| formula | space group | case | theory | remark | result |
|---|---|---|---|---|---|
| F6 Fr1 Os1 | R-3 | neutral fluorine interstitial, 24-atom cell | PBEsol | - | net spin moment of the cell 8 μB; largest spin moment on one atom 1.475 μB |
| Cr5 S8 | C2/m | phosphorus substitutional on sulfur (site 2 of 3), 1 in 16 | HISS | not the ground state | net spin moment of the cell 27 μB; largest spin moment on one atom 3.038 μB |
| Ag2 K3 Rb1 Sb2 | Pm | neutral potassium vacancy (site 3 of 3), 32-atom cell | HLE17 | doubtful | net spin moment of the cell 1 μB |
| Ag1 O8 W2 Y1 | C2/m | neutral silver-on-tungsten antisite (4-fold site), 24-atom cell | N12 | - | net spin moment of the cell 0.999 μB; largest spin moment on one atom 0.227 μB |